Simulation summary

| Crystal | Space group | System | Theory | Remark | Result |
|---|---|---|---|---|---|
| Al$_8$SbAs$_7$ | No. 216 | Zr incorporated on the Al sublattice, site 16e of an ordered alloy, 4 As neighbours, ⟨d⟩ = 2.48 Å | r2SCAN with HSE06 band edges + a polaron self-interaction correction | less sure for a partly filled d or f shell; this method missed its lab check | transition level above valence band (+1/0) 1.14 eV; transition level below conduction band (+1/0) 0.51 eV |
| amorphous gallium zinc oxide (Ga:Zn = 1:1 in atomic ratio) with interstitial oxygen | - | site average | DFT-HSE06 | a learned potential made the glass; not checked against measurements, and a related check on crystals missed | transition level above valence band (0/-2) 1.48 eV |
| c-BN | - | Au incorporated on the B sublattice | G₀W₀@r2SCAN + r2SCAN relaxation energies | not converged with the cell's size; spin-orbit coupling matters here, and is left out; less sure for a partly filled d or f shell; the host's gap may be too narrow; not checked against measurements | transition level above valence band (-1/-2) 4.12 eV |
| HfO2 | Pca21 | Al on Hf's site, net spin 1 μB at charge 0 and 0 μB at charge -1 | DFT-r2SCAN | the same atoms are lower as another defect; this method missed its lab check | transition level above valence band (0/-1) 0.36 eV; transition level below conduction band (0/-1) 4.58 eV |
| β-Ga$_2$O$_3$ | No. 12 | vacant O site next to C incorporated on the O sublattice, O sites with 3 Ga ligands, mean bond length 1.91 Å, and 4 Ga ligands, mean bond length 2.01 Å, net spin moment 0 μB when the charge is 0 and 1 μB when it is -1 | HISS | one charge is never the lowest (negative U); this method missed its lab check | transition level above valence band (0/-1) 4.58 eV; transition level below conduction band (0/-1) 0.81 eV |
| stibnite Sb$_2$S$_3$ | - | Li incorporated on the Sb sublattice, 4c Wyckoff site, 6 S neighbors, mean distance 2.84 Å | DD-RSH-CAM | a lower state may be missing | transition level above valence band (0/-2) 0.55 eV; transition level below conduction band (0/-2) 1.26 eV |
| C | Fd-3m | S on C's site next to S on C's site, in its lowest form at each charge | DFT-r2SCAN | - | transition level above valence band (+1/0) 2.60 eV; pressure coefficient of the transition level's height above the valence band (+1/0) 1 meV/GPa; pressure coefficient of the transition level's depth below the conduction band (+1/0) 4 meV/GPa |
| zinc-blende GaAs | - | Fe interstitial, spin state with total moment 4 μB for defect charge +2 and 3 μB for defect charge +1, metastable form of the defect at charge +2 | DFT-HSE06 | - | transition level above valence band (+2/+1) 0.01 eV; transition level below conduction band (+2/+1) 1.34 eV |